Simulation summary

compound; case; method; result
antipolar o-HfO2 (Pbca) with 6.25% Y cation substitution compensated by 1.56% vacancies on the O sublattice; clamped to the polar phase's (001) plane at +1% biaxial strain, in its own lowest orientation, one quasi-random Hf30Y2O63 cell; r²SCAN+rVV10; "Bader charge of Y (average) 2.25 e; Bader charge of Hf (average) 2.73 e; Bader charge of O (average) -1.37 e"
monoclinic ZrO2 (P21/c) alloyed with Y and Mo at 6.25% and 3.12% of the metal sites, respectively; stress-free, one quasi-random Zr29Y2MoO64 cell; r²SCAN+rVV10; "Bader charge of Y (average) 2.24 e; Bader charge of Zr (average) 2.68 e; Bader charge of Mo (average) 2.84 e; Bader charge of O (average) -1.33 e"
monoclinic Hf0.25Zr0.75O2, space group P21/c, doped with yttrium (6.25% of cation sites) and containing 1.56% compensating oxygen vacancies; stress-free, one quasi-random Zr23Hf7Y2O63 cell; r²SCAN+rVV10; "Bader charge of Y (average) 2.24 e; Bader charge of Zr (average) 2.68 e; Bader charge of Hf (average) 2.72 e; Bader charge of O (average) -1.35 e"
polar orthorhombic (Pca21) ZrO2 with Y on 6.25% of the cation sites and W on 3.12% of the cation sites; stress-free, one quasi-random Zr29Y2WO64 cell; r²SCAN+rVV10; "Bader charge of Y (average) 2.25 e; Bader charge of Zr (average) 2.69 e; Bader charge of W (average) 3.14 e; Bader charge of O (average) -1.34 e"